Calculated properties

PBEsol predicts that rhombohedral Sr2BiSbO6 (R-3, #148) has a bulk modulus of 125 GPa. M05 predicts that α-quartz germanium dioxide (P3121, #152) ([1-100], [11-20] shear strain component = +6.75%) has a theoretical smallest direct gap of 6.520 eV. Experimentally, unstrained GeO2 (hexagonal, quartz type, P3121) has a band gap of 6.6 eV. PBEsol gives monoclinic HgBeZn2S2Se2 (P2, #3) ([001], [010] shear strain component = +1.5%) (remark: without LO-TO splitting) a highest zone-center phonon frequency of 479 cm-1. MACE-MPA-0 (machine-learned potential) predicts that monoclinic Li2Tl2STe3 (C2, #5) has a lowest optical phonon at the zone centre (negative if imaginary) of 34.54 cm⁻¹. PBEsol gives RuSi2 (I4/mcm) a formation energy of -0.39 eV/atom. Experiment gives RuSi2 (phase not stated) a formation enthalpy of -16 kcal/mol (298 K). PET-OMAD-S (machine-learned potential) gives CaAuSi (Pmma) a lowest optical phonon at the zone centre (negative if imaginary) of 48.10 cm⁻¹. BLYP predicts that monoclinic In2Al2N3As (Pm, #6) (ε_biax = -3% in the (001) plane) has a volume of 16.3 Å³/atom. r2SCAN+D3(BJ) gives trigonal NbTiMoS6 (P3m1, #156) a density of states within about 0.2 eV of the Fermi level of 0.436 states/eV per atom. PBEsol predicts that monoclinic KBr2 (C2/m, #12) has a volume of 40.6 Å³/atom. revPBE0 gives tetragonal SnSi5 (I-4m2, #119) (ε_[001] = +1.5%, uniaxial) a theoretical band gap of 1.53 eV. PBEsol predicts that cubic Ca3PbF8 (Pm-3m, #221) (ε_biax = +0.8% in the (001) plane) has a lowest optical phonon at the zone centre (negative if imaginary) of 90.68 cm⁻¹, a mean electronic relative permittivity of 2.602, a long-wavelength refractive index (mean over directions) of 1.613 and a birefringence (extraordinary less ordinary index) of -0.006. PBEsol gives tetragonal ordered Zn0.25Hg0.75Se (I-42m, #121) a shear modulus (Hill average) of 17.13 GPa, a Young's modulus (Hill average) of 46.53 GPa, an elastic constant C11 of 67.46 GPa, an elastic constant C12 of 48.21 GPa, an elastic constant C13 of 48.17 GPa and an elastic constant C33 of 67.18 GPa.